Calculated properties

According to LAK, Zr6AlGa2C3 in C2/m (remark: doubtful: it includes the strain energy of another functional's geometry) has an energy of mixing from Zr2GaC and Zr2AlC in the R-3m structure of 3.354 meV/atom.